r²SCAN+SOC run on LaRh2PtB (P2/m) finished: average DOS within approximately ±0.4 eV of the Fermi level = 0.232 states/eV per atom
rVV10 run on trigonal Zr6Al2P (P31m), neutral aluminum on the phosphorus site, 54 atoms/cell finished: average DOS within approximately ±0.4 eV of the Fermi level = 1.069 states/eV per atom
rVV10 run on triclinic Nb4GeSe8 (P-1), neutral germanium on the niobium site (site 1 of 2), 26 atoms/cell finished: average DOS within approximately ±0.4 eV of the Fermi level = 0.459 states/eV per atom
mBEEF run on GaAl3N3As (P3m1), neutral As vacancy, 32-atom cell finished: average DOS within approximately ±0.4 eV of the Fermi level = 0.131 states/eV per atom
HSE run on orthorhombic La2IrIn8 (Cmmm), strontium dopant on a lanthanum site, 1 out of 6 finished: average DOS within approximately ±0.4 eV of the Fermi level = 0.336 states/eV per atom
r²SCAN run on monoclinic Y3SnTe2 (C2/c), iodine dopant on a tellurium site (site 2 of 2), 1 out of 12 finished: average DOS within approximately ±0.4 eV of the Fermi level = 0.349 states/eV per atom
r²SCAN run on cubic CaLaZnIn (F-43m), gallium dopant on an indium site, 1 out of 8 finished: average DOS within approximately ±0.4 eV of the Fermi level = 0.538 states/eV per atom
r²SCAN+rVV10 run on tetragonal ScZr2InN (P4/mmm), neutral vacancy on the zirconium sublattice, 30 atoms/cell finished: average DOS within approximately ±0.4 eV of the Fermi level = 0.532 states/eV per atom
r²SCAN+D3(BJ) run on monoclinic ordered Zr0.5Ti0.5Se2 (P2/m), antimony dopant on a titanium site, 1 out of 4 finished: average DOS within approximately ±0.4 eV of the Fermi level = 0.249 states/eV per atom
PBEsol+SOC run on cubic elemental iron (Fm-3m) (remark: doubtful) finished: average DOS within approximately ±0.4 eV of the Fermi level = 1.648 states/eV per atom
HSE12s run on tetragonal MgRh2Pt (P4/mmm), lead dopant on a magnesium site, 1 out of 8 finished: average DOS within approximately ±0.4 eV of the Fermi level = 0.494 states/eV per atom
MS0 run on Hf2CSb (P63/mmc) finished: average DOS within approximately ±0.4 eV of the Fermi level = 0.415 states/eV per atom